crystal; symmetry; method; lowest q = 0 optical phonon frequency ν_opt (minus sign if imaginary) [cm⁻¹]
ZrSi₄C₃Ge₂; P3m1, #156; MACE-MPA-0 (machine-learned potential); 30.54